First-principles data

At the HSE level, Tc_Si in quartz (SiO2) (space group P3221) (charge 0, spin 1/2, about C2 symmetry, nucleus: Tc with 4 O at 1.85 to 1.86 Å, part of the defect and with the most spin) (remark: transition-metal guests' couplings missed their lab check; the ground state is unsure; the orbital term is left out, and may be large) shows an isotropic hyperfine coupling constant a_iso of ⁹⁹Tc of -467 MHz and a technetium-99 anisotropic hyperfine coupling b (A∥ = a + 2b) of -133 MHz.